Relaxed structures from a DFT study of the reaction CHC* → C2* + H* on Si-terminated NbSi2(10-12) precovered with 11.7 Si per nm²

They can include metastable forms and reference structures, such as a clean host or a free molecule. Learned potentials proposed many of the starting structures, and made any amorphous part.

A slab (Nb27Si78), relaxed in rev-vdW-DF2 with the first 45 atoms held:
105
Lattice="14.3393 0 0 -4.658 10.7008 0 0 0 25" pbc="T T F"
Si 10.837 1.617 6
Si 6.56 2.243 6.037
Si -0.275 5.184 6
Si 9.787 5.81 6.037
Si 2.952 8.751 6
Si -1.325 9.377 6.037
Si 13.782 0.504 6.487
Si 2.67 4.071 6.487
Si 5.897 7.638 6.487
Nb 8.364 0.541 6.881
Si 4.105 1.081 6.863
Nb 11.592 4.108 6.881
Si 7.332 4.648 6.863
Nb 0.479 7.674 6.881
Si 10.559 8.215 6.863
Nb 0.284 2.986 7.313
Nb 3.511 6.553 7.313
Nb 6.738 10.12 7.313
Nb 1.702 0.082 7.744
Nb 4.929 3.648 7.744
Nb 8.156 7.215 7.744
Si 9.119 3.031 7.763
Si -1.993 6.598 7.763
Si 1.234 10.165 7.763
Si 12.238 1.901 8.138
Si 1.126 5.468 8.138
Si 4.353 9.035 8.138
Si 6.803 2.023 8.588
Si 2.526 2.649 8.626
Si 10.03 5.59 8.588
Si 5.753 6.216 8.626
Si -1.082 9.157 8.588
Si 8.981 9.783 8.626
Si 9.748 0.911 9.076
Si -1.364 4.478 9.076
Si 1.863 8.045 9.076
Nb 4.331 0.947 9.47
Si 0.071 1.487 9.451
Nb 7.558 4.514 9.47
Si 3.298 5.054 9.451
Nb 10.785 8.081 9.47
Si 6.525 8.621 9.451
Nb 10.589 3.393 9.901
Nb -0.523 6.96 9.901
Nb 2.704 10.526 9.901
Nb 12.008 0.492 10.329
Si 5.074 3.432 10.3
Si 8.295 7.006 10.323
Si -2.807 10.544 10.326
Nb 0.879 4.059 10.35
Nb 4.102 7.629 10.352
Si 8.202 2.282 10.726
Si 11.448 5.848 10.728
Si 0.332 9.424 10.68
Si 2.74 2.385 11.137
Si 12.833 3.03 11.192
Si 5.979 5.989 11.203
Si 1.725 6.623 11.174
Si 9.222 9.562 11.155
Si 4.951 10.179 11.231
Si 5.809 1.269 11.615
Si 8.993 4.905 11.671
Si -2.189 8.426 11.661
Nb 0.276 1.342 12.04
Si 10.397 1.866 11.994
Nb 3.514 4.904 12.121
Si -0.71 5.485 12.099
Nb 6.747 8.481 12.131
Si 2.53 9.044 12.08
Nb 3.416 0.196 12.397
Nb 6.572 3.772 12.408
Nb 9.786 7.371 12.407
Si 12.11 0.182 12.945
Nb 11.235 4.406 12.95
Si 4.405 7.352 12.921
Nb 0.015 8.05 12.87
Nb 7.997 0.881 12.965
Si 1.31 3.575 12.952
Si 4.326 2.594 13.089
Si 7.472 6.221 13.268
Si -3.637 9.8 13.335
Si 8.864 3.312 13.634
Si 1.554 6.081 13.613
Si -0.932 3.054 13.744
Si 1.086 10.323 13.66
Si -2.182 6.732 13.772
Si 4.936 9.602 13.888
Si 10.338 1.192 14.372
Si 8.4 8.676 14.351
Si 13.847 0.549 14.544
Si 4.393 5.561 14.641
Si 6.503 2.65 14.682
Si -1.713 9.706 14.735
Si 2.891 3.636 14.927
Si 10.004 6.742 14.943
Si 3.931 1.247 15.068
Si 1.445 8.048 15.059
Si 6.683 4.996 15.184
Si 0.524 4.358 15.321
Si 3.829 7.918 15.289
Si 11.534 3.011 15.369
Si 9.723 4.469 15.505
Si -0.892 7.672 15.671
Si 6.287 0.599 15.823
Si -0.635 2.335 16.233
